First-principles data

compound & space group & theory & result \\
\hline
AuTlBr4 & C2/m & rVV10 & mean atomic volume 33.0 Å^3/atom \\
Pb2Ge3 & C2/m & revTPSS & DOS within ~0.2 eV of E_F 0.165 states/eV per atom \\